First-principles data

We ran harmonic transition-state theory on optB88-vdW//rev-vdW-DF2 on the bond scission of adsorbed CH₃NH₂ that gives CH₂NH₂* and H* on ruthenium (0001) (remark: the same calculation in rev-vdW-DF2 missed its lab check on barriers) and found that its log10 k_fwd (s⁻¹) at 200 °C is 5.1, its log10 k_fwd (s⁻¹) at 300 °C is 6.4, its log10 k_fwd (s⁻¹) at 400 °C is 7.3, its log10(k_rev/s⁻¹) at 300 °C, per site at unit coverages is 5.5 and its log10 of the reactive sticking coefficient at 300 °C is 0.0.
When the reaction Mo((CH3)3CN)2* → Mo(CH3C(CH2)(CH3)N)((CH3)3CN)* + H* on Mo(321) is calculated with harmonic transition-state theory on RPBE//rev-vdW-DF2, the log10 k_fwd (s⁻¹) at 200 °C is 8.8, the log10 k_fwd (s⁻¹) at 300 °C is 9.5, the log10 k_fwd (s⁻¹) at 400 °C is 10.0 and the log10(k_rev/s⁻¹) at 300 °C, per site at unit coverages is -0.2.